First-principles data

When the (010) face of In2N3Sc in Immm (11.6 Å film) is calculated with DFT-LDA, the calculated smallest direct gap is 0.699 eV.
We ran rMS-RPBEl on a (100) film of RhSrZn (about 9 Å thick (on the ordered crystal's own axes), with Ru for the outermost Rh) and found that its magnetic moment is 0.12 μB/atom.
We ran MACE-MPA-0 (machine-learned potential) on ordered Hf0.5Ti1.5Cu in P4mm and found that its shear modulus (Hill average) is 52.44 GPa, its Young's modulus (Hill average) is 138.1 GPa, its elastic constant C11 is 187.4 GPa, its elastic constant C12 is 72.19 GPa, its elastic constant C13 is 112.5 GPa and its elastic constant C33 is 163.5 GPa.
We ran PET-OMat-S (machine-learned potential) on neutral antisite Sb on the In sublattice (SbIn) in InSbTe2 in P4/mmm (32-atom cell, from the pure elements) and found that its formation energy is 0.48 eV.
We ran DFT (PBEsol) on CaYPt4In2 in P-6m2 and found that its lowest optical phonon at the zone centre (negative if imaginary) is 54.49 cm⁻¹.
When Cr2Pd3Pt5 in Pm is calculated with DFT-LDA (remark: not the ground state), the magnetic moment is 0.00 μB/atom.
When a Bi substitutional on Sb (BiSb) in Pd6Sb2Si in P31m (1 in 12) is calculated with r2SCAN meta-GGA, the substitution energy is 0.53 eV.
When the (001) face of GaTi2 in Cmcm (9.1 Å film) is calculated with mBEEF, the work function is 4.32 eV.
We ran DFT (PBEsol) on neutral antisite Ir on the Ge sublattice (IrGe) (site 3 of 3) in Ge4Ir3La2Rh in P-4m2 (30-atom cell, from the pure elements) and found that its formation energy is 2.09 eV.
We ran DFT (PBEsol) on a neutral Co vacancy (VCo) (site 1 of 3) in Co5TaTi6 in Immm (24-atom cell, from the pure elements) and found that its formation energy is 1.93 eV.
When a neutral Ga vacancy (VGa) (site 2 of 5) in AlAsGa5Sb5 in P3m1 (36-atom cell) is calculated with DFT (PBEsol) (remark: doubtful: the moment doesn't fit the electron count, so bands are partly filled on this k-mesh), the net spin moment of the cell is 0.735 μB and the largest spin moment on one atom is 0.073 μB.
When a Tl substitutional on In (TlIn) in InRh3 in I4/mmm (1 in 8) is calculated with r2SCAN meta-GGA, the density of states within about 0.4 eV of the Fermi level is 0.985 states/eV per atom.